NaIn2Br3 in Immm was studied in GAM, where its hole conductivity effective mass (directional harmonic mean) equals 0.666 mₑ, its Voigt–Reuss–Hill shear modulus equals 4.84 GPa, its isotropic Young's modulus in the Voigt–Reuss–Hill (VRH) scheme equals 13.14 GPa, its polycrystalline Poisson's ratio ν (Hill average) equals 0.358 and its isotropic aggregate VP equals 2.433 km s⁻¹.
Within GGA-PBEsol, low cristobalite (SiO2) is found to have a hole conductivity effective mass (directional harmonic mean) of 1.787 mₑ.
Within r²SCAN+rVV10, ScInGaCoO6 in R3 (remark: doubtful) is found to have a hole conductivity effective mass (directional harmonic mean) of 4.196 mₑ.
Ti4IrRh3As4 in P-43m was studied in MN15-L, where its hole conductivity effective mass (directional harmonic mean) equals 0.539 mₑ.
Within LAK, chalcopyrite MgSiP2 (uniaxially strained by -3% along [110]) is found to have a hole conductivity effective mass (directional harmonic mean) of 0.438 mₑ.
Within GGA-PBEsol, In3AlGaP2As3 in Pm (uniaxially strained by -2.4% along [001]) is found to have a hole conductivity effective mass (directional harmonic mean) of 0.111 mₑ, an elastic strain energy of 4.869 meV per atom and a uniaxial normal stress (compression negative) of -2.484 GPa.
zinc-blende SiGe (uniaxially strained by +1% along [001]) was studied in OFR2, where its hole conductivity effective mass (directional harmonic mean) equals 0.166 mₑ, its elastic strain energy equals 0.661 meV per atom and its uniaxial normal stress (compression negative) equals 1.157 GPa.
Within GGA-PBEsol, Tl2SnH5F in I4mm (remark: doubtful) is found to have a hole conductivity effective mass (directional harmonic mean) of 0.824 mₑ.
Within LAK, Ga2B2P3Sb in R3m (+4.5% biaxial strain in the (0001) plane, other dimensions held) is found to have a hole conductivity effective mass (directional harmonic mean) of 0.224 mₑ.
K3Tl2Br5 in I4/mmm was studied in rSCAN, where its hole conductivity effective mass (directional harmonic mean) equals 0.590 mₑ.
Within GGA-PBEsol, Sr4N2FI in R-3m (remark: doubtful) is found to have a hole conductivity effective mass (directional harmonic mean) of 3.597 mₑ.
N in P-1 (at 3 GPa) was studied in r²SCAN-L (remark: doubtful), where its hole conductivity effective mass (directional harmonic mean) equals 4.697 mₑ.
Within rev-vdW-DF2, InGa3Al4Se8 in P3m1 is found to have a hole conductivity effective mass (directional harmonic mean) of 0.394 mₑ.
Within rVV10, Pd3V2S8 in P-3m1 is found to have a hole conductivity effective mass (directional harmonic mean) of 1.108 mₑ.
Within GGA-PBEsol, Li3MoO3Cl3 in R3 (remark: doubtful) is found to have a hole conductivity effective mass (directional harmonic mean) of 0.941 mₑ.
MgHg3S4 in R3m was studied in r²SCAN, where its hole conductivity effective mass (directional harmonic mean) equals 0.152 mₑ.